Compound, Space group, Theory, Result
ScC2O4Br3, "C2/m, no. 12", r²SCAN+rVV10, density 2.90 g/cm³; energy above competing phases 74 meV/atom; cohesive energy 5.09 eV/atom
Ca2PtH5, Cmmm, DFT-r2SCAN, density 5.11 g/cm³; cohesive energy 3.33 eV/atom